Simulation summary

| formula | space group | system | functional | result |
|---|---|---|---|---|
| orthorhombic GeSnO$_4$(010) slab | Cmmm, no. 65 | film thickness 13.1 Å | PBEsol | electron affinity χ 6.50 eV |
| monoclinic TiVSi$_4$ | P2/c, no. 13 | - | rev-vdW-DF2 | DOS near E$_F$ (about ±0.4 eV) 0.373 states/eV per atom |